Calculated properties

Crystal	Symmetry	System	Functional	Remark	Substitution energy [eV]
NiTa2O6	P42/mnm	Sn substituting for Ni, 1 in 4	r²SCAN+rVV10	-	1.52
trilayer nickelate La438	-	P_Ni (site 2 of 2), 1 out of 6	HSE06	doubtful: it includes the strain energy of another functional's geometry	-2.04
PdHgRh2O6	Cmmm	F substituting for O (2-fold site), 1 in 18	SevenNet-l3i5 (machine-learned potential)	-	-1.15
GeBi4Se7	P-3m1, no. 164	Sn_Bi (site 2 of 2), 1 out of 12	HSE06	doubtful: it includes the strain energy of another functional's geometry	0.38
Li3SrTa4O12	Im-3	Cu substituting for Li, 1 in 6	HSE06	-	3.27
Ag2FeGeSe4	Pm, no. 6	Sb_Ge, 1 out of 4	SevenNet-l3i5 (machine-learned potential)	-	0.54
MgHg2Zn3Te6	P3m1, no. 156	Al_Hg (site 2 of 2), 1 out of 8	r2SCAN	doubtful	-0.01
6H-ZnS	P63mc	Rh substituting for Zn (site 2 of 3), 1 in 18	r2SCAN	-	2.57